Calculated properties

Task: estimate the rev-vdW-DF2 result for an ordered monolayer of the sulfonic acid C8H18O3S (R-SO3H → RSO3* + H*, R = octyl, H* on a surface anion) on clean (001) surface of monoclinic ZrO₂ (3.73 molecules per square nanometre, with 1 in the computational cell) (remark: this kind of calculation missed its lab check; such tilts were far too large).
Answer: inclination of the molecular tails to the surface normal 48 deg

Task: estimate the rev-vdW-DF2 result for an ordered monolayer of the amine C12H27N (R-NH2 → RNH2*, R = dodecyl) on bare Ag(111) (4.63 molecules per nm², 1 per cell) (remark: this kind of calculation missed its lab check; such tilts were far too large).
Answer: inclination of the molecular tails to the surface normal 37 deg

Task: estimate the rev-vdW-DF2 result for an ordered monolayer of the alcohol C4H10O (R-OH → RO* + ½ H2, R = butyl) on bare Al(111) (4.84 molecules per nm², 1 per cell) (remark: this kind of calculation missed its lab check; such tilts were far too large).
Answer: inclination of the molecular tails to the surface normal 34 deg

Task: estimate the rev-vdW-DF2 result for an ordered monolayer of the carboxylic acid C13H23F3O2 (R-COOH → RCOO* + ½ H2, R = 12,12,12-trifluorododecyl) on pristine Cu(100) (3.94 molecules per square nanometre, with 1 in the computational cell) (remark: this kind of calculation missed its lab check; such tilts were far too large).
Answer: inclination of the molecular tails to the surface normal 46 deg

Q: What does rev-vdW-DF2 give for an ordered monolayer of the carboxylic acid C13H10O2 (R-COOH → RCOO* + ½ H2, R = biphenyl-4-yl) on bare W(110) (3.54 molecules per nm², 1 per cell) (remark: this kind of calculation missed its lab check; such tilts were far too large; a carboxylate has bent over, and binds through its carbon too)?
A: The inclination of the molecular tails to the surface normal is 43 deg.

Task: estimate the rev-vdW-DF2 result for an ordered monolayer of the phosphonic acid C11H26NO3P (R-PO(OH)2 → RPO3H* + ½ H2, R = 11-aminoundecyl) on pristine Ir(111) (3.93 molecules per square nanometre, with 1 in the computational cell) (remark: this kind of calculation missed its lab check; such tilts were far too large).
Answer: inclination of the molecular tails to the surface normal 47 deg

Task: estimate the rev-vdW-DF2 result for an ordered monolayer of the phosphonic acid C10H6F17O3P (R-PO(OH)2 → RPO3* + H2, R = 1H,1H,2H,2H-perfluorodecyl) on pristine Au(111) (2.75 molecules per square nanometre, with 1 in the computational cell) (remark: this kind of calculation missed its lab check; such tilts were far too large; without the herringbone reconstruction).
Answer: inclination of the molecular tails to the surface normal 48 deg

Q: What does rev-vdW-DF2 give for an ordered monolayer of the sulfonic acid C4H10O3S (R-SO3H → RSO3* + H*, R = butyl, H* on a surface anion) on clean α-Al₂O₃(1-102) surface (4.11 molecules per square nanometre, with 1 in the computational cell) (remark: this kind of calculation missed its lab check; such tilts were far too large)?
A: The inclination of the molecular tails to the surface normal is 41 deg.

Q: What does rev-vdW-DF2 give for an ordered monolayer of the phosphonic acid C6H6F9O3P (R-PO(OH)2 → RPO3H* + H*, R = 1H,1H,2H,2H-perfluorohexyl, H* on a surface anion) on unpassivated (110) face of rutile-structured TiO₂ (2.61 molecules per square nanometre, with 1 in the computational cell) (remark: this kind of calculation missed its lab check; sensitive to the slab's thickness; such tilts were far too large)?
A: The inclination of the molecular tails to the surface normal is 57 deg.

Q: What does rev-vdW-DF2 give for an ordered monolayer of the thiol C18H38S (R-SH → RS* + ½ H2, R = octadecyl) on bare (100)-oriented TiC surface (5.36 molecules per square nanometre, with 1 in the computational cell) (remark: this kind of calculation missed its lab check; such tilts were far too large)?
A: The inclination of the molecular tails to the surface normal is 24 deg.

Q: What does rev-vdW-DF2 give for an ordered monolayer of the carboxylic acid C7HF5O2 (R-COOH → RCOO* + H*, R = pentafluorophenyl, H* on a surface anion) on clean (001) surface of monoclinic HfO₂ (1.9 molecules per square nanometre, with 1 in the computational cell) (remark: this kind of calculation missed its lab check; such tilts were far too large; the reference surface relaxed to a lower form)?
A: The inclination of the molecular tails to the surface normal is 48 deg.

Q: What does rev-vdW-DF2 give for an ordered monolayer of the amine C10H6F17N (R-NH2 → RNH2*, R = 1H,1H,2H,2H-perfluorodecyl) on unpassivated (110) face of rutile-structured GeO₂ (2.8 molecules per square nanometre, with 1 in the computational cell) (remark: this kind of calculation missed its lab check; sensitive to the slab's thickness; such tilts were far too large)?
A: The inclination of the molecular tails to the surface normal is 46 deg.